Computed values

Crystal, Space group, Functional, Result
AlGa4InN6, #156, HSE06@PBE, computed min. direct gap 2.191 eV
KCuO, P4/mmm, MACE-MPA-0 (machine-learned potential), formation energy from the elements -0.96 eV atom⁻¹